Calculated properties

When S substituting for Sb (site 1 of 6) in In3Ga4AsSb6 [Cm] (1 in 18) is calculated with hybrid DFT (HSE06) (remark: doubtful: it includes the strain energy of another functional's geometry), the substitution energy is -0.40 eV.
When a (100)-oriented GaNa$_{4}$I$_{5}$ surface [C2/m] (film 19.7 angstroms in thickness) is calculated with DFT-LDA (remark: doubtful: it includes the strain energy of another functional's geometry), the E$_{surf}$ is 0.32 J/m^2.